DFT results

| Crystal | Space group | System | Theory | Theoretical width of the largest electronic gap close to EF [eV] | Theoretical HOMO-LUMO energy gap ΔEHL [eV] |
|---|---|---|---|---|---|
| Bi2Sb2Se3Te3 | #8 | neutral antimony-on-bismuth antisite (SbBi) (next to 3 Se and 3 Te), 30-atom host supercell | HSE06@PBE | 0.219 | 0.219 |